In-Zn-O in the amorphous phase (In:Zn at. ratio 1:5), O atom (bonded to 1 In and 3 Zn; 2.80 Å from the defect) at an O vacancy holding two H (charge +2; as one H on metal and a hydroxyl; the missing O was bonded to 1 In and 3 Zn; nearest metals Zn at 1.9 Å, Zn at 2.2 Å, In at 2.3 Å, Zn at 2.8 Å and Zn at 3.1 Å)
functional: HSE06 on r²SCAN geometries
remark: such values missed their lab check; a learned potential made the glass
¹⁷O quadrupolar coupling constant C_Q: 3.57 MHz

Si(111) covered by 1 ML H (one per top Si atom), etch step (*Si)GeH3 → *SiH + GeH2(g) (GeH2 leaving), 1.15 nm² slab cell
functional: RPBE//r²SCAN+rVV10
remark: r2SCAN+rVV10 missed its lab check on barriers; a lower path may exist; the products lie above the transition state; the saddle covers only part of the step
E_act: 1.41 eV
effective activation energy E_a,eff (largest uphill climb from any state to a later one, desorption included): 1.63 eV